Compound; Symmetry; Method; Compression modulus [GPa]
Ca3Pb2Se6Sn; #12; DFT (PBEsol); 53
CoIn2O8Rh; #2; MACE-MPA-0 (machine-learned potential); 117